Calculated properties

formula & space group & theory & result \\
\hline
cesium copper nickel fluoride Cs2Cu3NiF10 & P-1 & r²SCAN+U & net magnetization 0.048 T \\
YBi2NiO6 & R3 & r²SCAN+U & Ni–O nearest-neighbor distance 2.10 Å; Y–O nearest-neighbor distance 2.20 Å; Bi–O nearest-neighbor distance 2.26 Å \\
Pt2Cu intermetallic & Pnma & DFT (r2SCAN) & Drude plasma frequency 5.25 eV; rms Fermi velocity ⟨v_F²⟩^(1/2) 4.54 ×10⁵ m/s; product of resistivity and mean free path 8.84 ×10⁻¹⁶ Ω m²; plasma frequency along the direction where it is lowest 3.71 eV; max. plasma freq. 6.76 eV; ρλ product along the best axis 5.46 ×10⁻¹⁶ Ω m² \\
VPtAl2 intermetallic & P4/mmm & DFT (r2SCAN) & net magnetization 0.0 Bohr magnetons per atom \\
NaC2O2 & P21/c & DFT (r2SCAN) & computed band gap 2.9 eV \\
Cs3Cd2Br5Cl2 & I4/mmm & r²SCAN+rVV10 shifted to the HSE06 gap & RI at 589 nm (polarization ⊥ c) 1.87; refractive index at 589 nm for light polarized along c 1.86 \\
C15H18N2O2 & P1 & r²SCAN+rVV10 shifted to the HSE06 gap & direct absorption edge (α = 1 μm⁻¹) 3.61 eV; computed absorption onset relative to the band gap 0.01 eV; direct absorption edge (α = 10 μm⁻¹) 3.62 eV; α_dir(589 nm) 0.00 per μm; limiting efficiency of a 0.5-micrometre-thick solar cell based on the direct absorption spectrum 0.9 % \\
conichalcite calcium copper arsenate hydroxide & - & r²SCAN+U & abs(C_Q) for Cu 81.8 MHz; maximum copper nuclear quadrupole resonance (NQR) frequency 46.5 MHz; EFG tensor eigenvalue V_zz for H 3.21 ×10²¹ V/m²; η_Q(H) 0.04; abs(C_Q) for H 0.222 MHz; maximum hydrogen nuclear quadrupole resonance (NQR) frequency 0.168 MHz \\
Pd15AuSn4 intermetallic & P4/mmm & DFT (r2SCAN) & unscreened Drude plasma energy 2.57 eV; smallest eigenvalue of the unscreened plasma frequency tensor 2.01 eV; plasmonic FOM (−Re ε/Im ε) at 633 nm 0.26; absorptance averaged over the solar spectrum in the opaque limit 35 %; visible light transmission (VLT) through a 10 nm film 18 %; width of the hyperbolic region 0.00 eV \\
rubidium uranium osmium oxide Rb2U3OsO12 & C2/m & DFT (r2SCAN) & unsigned on-site spin magnetic moment (Os, w/ SOC) 1.20 μB \\
Pb3ZrTi2O9 & Pmm2 & hybrid DFT (HSE06) & computed E_g (direct) 3.62 eV; computed E_gap with SO coupling 3.24 eV; computed direct band gap with SOC 3.59 eV \\
FrIF4 & I4/mcm & DFT (r2SCAN) & electron occupation of the 5p subshell per iodine atom 3.0; barycentre of the filled part of the I 5p band referenced to the valence band edge E_v -3.08 eV; electron occupation of the 2p subshell per fluorine atom 5.5; barycentre of the filled part of the F 2p band referenced to the valence band edge E_v -3.55 eV \\